Simulation summary

Crystal  Space group  System  Functional  Remark  Result  expt.
Hf5CN4  R-3m, rhombohedral  oxygen dopant on a nitrogen site (O_N) (site 1 of 2), with 25% oxygen  DFT (PBEsol)  -  electronic density of states near the Fermi level (within about 0.4 eV) 0.312 states/eV per atom  -
Y2LuScTa4O16  C2, monoclinic  -  DFT (LDA)  -  average distance between Sc and its 8 nearest neighbours 2.240 angstrom; average distance between Lu and its 8 nearest neighbours 2.287 angstrom  -
ordered Si2.5Ge0.5C  I-42m, tetragonal  -  DFT (LDA)  -  E_f 0.3 eV atom⁻¹  -
ScPb2NbO6  Amm2  neutral O vacancy (next to 1 Nb), 30-atom cell  DFT (PBEsol)  -  maximum host-atom displacement Δr_max 0.444 angstrom  -
(0001)-oriented Mn3Sn surface  P63/mmc, hexagonal  4.2 Å thin film  DFT (PBEsol)  -  mean nearest-neighbour (NN) spacing 2.520 angstrom; film thickness (nucleus to nucleus) 3.008 angstrom; shortest nearest-neighbor distance 2.445 angstrom  -
(110)-oriented PdNiZn2 surface  Pmmm, orthorhombic  4.3 Å thin film  DFT (PBE)  -  electronic density of states near the Fermi level (within about 0.2 eV) 0.458 states/eV per atom  -
ordered Zr0.5Ti0.5Si  Pmc21, orthorhombic  neutral zirconium antisite on the titanium site (Zr_Ti), pure-element reservoirs, 32-atom supercell  DFT (PBE)  doubtful: it includes the strain energy of another functional's geometry  energy of formation -0.3 eV  -
ordered HfSn0.5Si0.25Ge0.25O4  Pmmm, orthorhombic  -  DFT (PBEsol)  doubtful: it includes the strain energy of another functional's geometry  mixing energy relative to Hf2SnSiO8 and Hf2SnGeO8 in the Immm structure 2.657 meV/atom  -
ordered W0.5Mo0.5  Cmmm, orthorhombic  -  DFT (PBE)  -  electronic density of states near the Fermi level (within about 0.2 eV) 0.558 states/eV per atom  -
L12 MnPt3  Pm-3m, cubic  -  DFT (r2SCAN)  -  electronic density of states near the Fermi level (within about 0.2 eV) 0.725 states/eV per atom; average electron speed at the Fermi level 4.707 10⁵ m/s; DOS spin polarization near EF 20.21 %; largest on-site spin moment 4.089 μ_B  ordered moment 3.64 μB (Cu3Au type, for Mn, ordered state)
W2MoSiGe5  C2  -  DFT (PBEsol)  -  E_f -0.1 eV atom⁻¹  -
rock-salt AlAs  Fm-3m  (001) surface, 10.5 Å film  r2SCAN+D4  -  work function φ 5.0 eV  -
Ba3SrS4  Pm-3m  La substituting for Sr, 1 in 4  DFT (PBE)  doubtful  substitution energy 0.4 eV  -
ordered Sc0.6In0.4N  C2/m, monoclinic  lead dopant on an indium site (Pb_In), 1 in every 6 substituted  DFT (PBEsol)  doubtful: it includes the strain energy of another functional's geometry  substitution energy 2.3 eV  -
(010)-oriented NbWCN surface  Cm, monoclinic  5.8 Å thin film  DFT (LDA)  -  electronic density of states near the Fermi level (within about 0.2 eV) 0.650 states/eV per atom  -
zinc-blende GaAs  F-43m  (110) surface, 4.1 Å film  DFT (r2SCAN)  -  calculated band gap Eg 1.8 eV  bulk GaAs (sphalerite, F-43m): band gap 1.43 eV (at Γ)
Ta2NbC3  P-3m1  V substituting for Nb, 1 in 4  DFT (PBE)  -  substitution energy 0.5 eV  -
chalcopyrite cadmium germanium diarsenide  -  -  PET-MAD-S 1.6+D3(BJ) (machine-learned potential)  -  bulk modulus B0 64 GPa  bulk modulus 70 GPa
(001)-oriented alpha-cristobalite germanium(IV) oxide surface  -  5.5 Å thin film  DFT (PBE)  -  electron affinity χ 6.0 eV  -
MgZn5O6  P3m1, trigonal  neutral zinc-site vacancy (V_Zn) (site 3 of 5), pure-element reservoirs, 36-atom supercell  SevenNet-0+D3(BJ) (machine-learned potential)  -  energy of formation 5.5 eV  -
TaNb5O15  P1, triclinic  -  DFT (PBEsol)  -  E_f -2.8 eV atom⁻¹  -
(10-10)-oriented CoNi2Si6 surface  P-3m1, trigonal  9.9 Å thin film  DFT (r2SCAN)  -  work function φ 4.9 eV  -
(100)-oriented platinum dialuminide surface  I4/mcm, tetragonal  6.1 Å thin film  DFT (PBE)  -  mean nearest-neighbour (NN) spacing 2.500 angstrom; film thickness (nucleus to nucleus) 4.505 angstrom; shortest nearest-neighbor distance 2.500 angstrom  -
(010)-oriented beta-platinous iodide surface  -  12.8 Å thin film  DFT (r2SCAN)  -  valence band maximum below the vacuum level 5.7 eV  -